We ran DFT-r2SCAN on tetragonal CaO$_{6}$Ru$_{2}$Sr [I$\bar{4}$2m, tetragonal] (-2.4% biaxial strain in the (001) plane, other dimensions held) (remark: doubtful: the average over energy may be far from the value at the Fermi level itself, and can even change the other way) and found that its average DOS within approximately ±0.2 eV of the Fermi level is 0.249 states/eV per atom. When MgFeO3 [R-3] (+4.5% biaxial strain in the (0001) plane) is calculated with DFT-PBE, the length of lattice vector a is 5.177 Å, the c-axis lattice parameter is 13.26 Å, the density ρ is 4.149 g/cm³, the mean nearest-neighbor separation is 1.952 Å, the minimum distance from O to its nearest neighbors is 1.920 Å and the first-shell O bond distance (max.) is 2.229 Å. We ran DFT-PBEsol on Fe2Co3PtNi2 [Pmmm] and found that its average DOS within approximately ±0.2 eV of the Fermi level is 0.762 states/eV per atom, its spin polarisation in the vicinity of the Fermi level is -53.75 % and its max. atomic spin moment m$_{s}$ is 2.739 Bohr magnetons. When trigonal HgSeTe$_{5}$Zn$_{5}$ [P3m1, trigonal] is calculated with DFT-PBEsol, the VRH shear modulus G is 18.16 GPa, the Hill-averaged Young's modulus is 48.54 GPa, the elastic stiffness coefficient c$_{11}$ is 76.48 GPa, the elastic stiffness coefficient c$_{12}$ is 38.15 GPa, the elastic stiffness coefficient c$_{13}$ is 29.60 GPa and the elastic stiffness coefficient c$_{33}$ is 97.57 GPa. When monoclinic CN$_{5}$Nb$_{2}$Zr$_{4}$ [Pm, monoclinic] is calculated with SevenNet-l3i5 (machine-learned potential), the VRH shear modulus G is 116.8 GPa and the Hill-averaged Young's modulus is 302.4 GPa. When a freestanding sheet of Hf$_{2}$Se$_{6}$Zr is calculated with DFT-PBEsol, the directional harmonic mean hole mass ⟨1/m$_{h}$*⟩⁻¹ is 0.164 m_0. When cubic Laves phase Al$_{2}$Lu [Fd$\bar{3}$m, cubic] (+0.75% biaxial strain in the (001) plane) is calculated with DFT-PBE, the average DOS within approximately ±0.2 eV of the Fermi level is 0.592 states/eV per atom, the E$_{strained}$ − E$_{unstrained}$ is 1.345 meV per atom and the average in-plane stress (σ$_{xx}$ + σ$_{yy}$)/2 (tensile > 0) is 1.442 GPa. When orthorhombic Ge$_{2}$N$_{4}$Sn [Imma, orthorhombic] (+1.5% biaxial strain in the (001) plane) is calculated with DFT-PBE, the E$_{strained}$ − E$_{unstrained}$ is 4.793 meV per atom and the average in-plane stress (σ$_{xx}$ + σ$_{yy}$)/2 (tensile > 0) is 4.542 GPa. When Cu2NiPbS4 [I-4] is calculated with SevenNet-0 (machine-learned potential), the elastic stiffness coefficient c$_{44}$ is 13.33 GPa, the Poisson's ratio ν$_{H}$ in the Hill approximation is 0.421, the longitudinal wave velocity of the polycrystalline aggregate is 3.737 km s⁻¹, the polycrystalline transverse sound velocity is 1.382 km s⁻¹ and the Debye temperature from elastic wave velocities is 171.8 K. When orthorhombic Nb$_{2}$O$_{5}$Rb [Cmmm, orthorhombic] is calculated with DFT-r2SCAN, the average DOS within approximately ±0.2 eV of the Fermi level is 0.214 states/eV per atom. When hexagonal EuGeRh$_{6}$Si$_{3}$ [P$\bar{6}$m2, hexagonal] is calculated with PBE+U, the net magnetic moment μ is 0.6 Bohr magnetons per atom. We ran optB86b-vdW on LaScO3 [P3m1] and found that its directional harmonic mean hole mass ⟨1/m$_{h}$*⟩⁻¹ is 2.002 m_0.